Pb₇S₆Se₂Sn [P1̄], Cu_{Pb} (next to 5 S and 1 Se), substituted fraction x = 1/14 by HSE06 (remark: doubtful: it includes the strain energy of another functional's geometry) => substitutional energy 1.3 eV